Ti2TaAg (space group P4/mmm) was studied in r2SCAN, where its principal component of the electric field gradient at the titanium site equals 0.25 ×10²¹ V/m², its asymmetry parameter of the electric field gradient at Ti equals 0.00, its absolute value of the nuclear quadrupole coupling constant of titanium equals 1.52 MHz, its highest ν_NQR(Ti) equals 0.326 MHz, its principal component of the electric field gradient at the tantalum site equals -3.23 ×10²¹ V/m² and its asymmetry parameter of the electric field gradient at Ta equals 0.00.
Hf4PS5 (space group No. 12) was studied in r2SCAN, where its ε1 at 633 nm equals 3.7 and its imaginary relative permittivity (2nk) at 633 nm equals 11.